First-principles data

According to DFT-r2SCAN, CuCoS₂ (I-42d) has an incompressibility of 84 GPa.

At the DFT-r2SCAN level, ZnIn₂SiAs₄ (I-4) shows an incompressibility of 66 GPa.

At the DFT-r2SCAN level, Cd2Cr3IrS8 (Pmma) shows an incompressibility of 95 GPa.

At the r2SCAN+rVV10 level, K₂Na₄Ba₃O₆ (P-3m1) shows an incompressibility of 49 GPa.

According to DFT-r2SCAN, Sr₃Cd₃Si₄O₁₄ (P1) has an incompressibility of 73 GPa.

At the DFT-r2SCAN level, Ba5In4Se3 (I4/mmm) shows an incompressibility of 34 GPa.

According to DFT-r2SCAN, TcAl (P4/mmm) has an incompressibility of 185 GPa.

At the DFT-r2SCAN level, Zr₂NiRuSi₂ (Pmc2₁) shows an incompressibility of 182 GPa.

According to r2SCAN+rVV10, TlAgCd2S4 (Pmn21) has an incompressibility of 59 GPa.

At the r2SCAN+rVV10 level, RaNbO3 (P63/mmc) shows an incompressibility of 134 GPa.

At the DFT-r2SCAN level, LiAl₃ (P6₃/mmc) shows an incompressibility of 67 GPa.

According to DFT-r2SCAN, ZrFeGe₂ (Pbam) has an incompressibility of 132 GPa.

At the DFT-r2SCAN level, TiNb₂Al₃ (P4/mmm) shows an incompressibility of 143 GPa.

At the r2SCAN+rVV10 level, Ca₂Bi₁₀O₁₇ (P1) shows an incompressibility of 41 GPa.

According to DFT-r2SCAN, GaZrTaO₆ (P321) has an incompressibility of 221 GPa.

At the DFT-r2SCAN level, Ti₃O (P6₂22) shows an incompressibility of 164 GPa.